According to DFT-PBEsol, CTiO4 (space group No. 65) has a formation energy of -1.06 eV/atom.
At the MACE-MPA-0+D3(BJ) (machine-learned potential) level, Mg2Zn4Se3Te3 (space group P3m1) shows an elastic constant C44 of 13.24 GPa.